Simulation summary

hexagonal ZnGeN₂ in P6₃/mmc was studied in r²SCAN (remark: doubtful), where its DOS within ~0.2 eV of EF equals 0.123 states/eV per atom.
Within GGA-PBEsol, hexagonal CuIn in P6₃/mmc (uniaxial strain ∥ [11̄00]: +3%, transverse dimensions constant) is found to have a DOS within ~0.2 eV of EF of 0.441 states/eV per atom, a mean magnitude of the group velocity on the Fermi surface of 10.13 10⁵ m/s, an energy relative to the unstrained structure of 4.877 meV per atom and a σ_uniaxial (tensile > 0) of 2.831 GPa.
tetragonal HfRu₂P₂ in I4/mmm was studied in LDA, where its DOS within ~0.2 eV of EF equals 0.347 states/eV per atom.
TbY2AuZn2 in P-3m1 was studied in HSE, where its DOS within ~0.2 eV of EF equals 0.580 states/eV per atom, its spin polarisation in the vicinity of the Fermi level equals 0.69 % and its maximum spin magnetic moment on a single atom equals 6.149 Bohr magnetons.
hexagonal V₂CIn in P6₃/mmc was studied in LAK, where its DOS within ~0.2 eV of EF equals 0.629 states/eV per atom.
tetragonal V₃W₂Al in P4/mmm was studied in LDA, where its DOS within ~0.2 eV of EF equals 0.771 states/eV per atom.
trigonal IrRh₅Ni₃ in P31m (cell parameters taken from Co₅IrNi₃) was studied in r²SCAN (remark: doubtful: two programs disagree under PBEsol), where its DOS within ~0.2 eV of EF equals 1.224 states/eV per atom.
orthorhombic HfWB₂ in Amm2 was studied in MS-B86bl, where its DOS within ~0.2 eV of EF equals 0.164 states/eV per atom and its mean magnitude of the group velocity on the Fermi surface equals 5.176 10⁵ m/s.
Y3Pt2NiGa3 in P-62m was studied in GGA-PBEsol (remark: doubtful), where its DOS within ~0.2 eV of EF equals 0.719 states/eV per atom.
Within optB88-vdW, tetragonal SrAuIn₂Ge in I4mm is found to have a DOS within ~0.2 eV of EF of 0.267 states/eV per atom.
Within vdW-DF-cx, tetragonal Ba₂SrCaCd in P4/mmm is found to have a DOS within ~0.2 eV of EF of 0.962 states/eV per atom.
Within r²SCAN, tetragonal Ag₂Cu₅Al in I4/mmm is found to have a DOS within ~0.2 eV of EF of 0.246 states/eV per atom.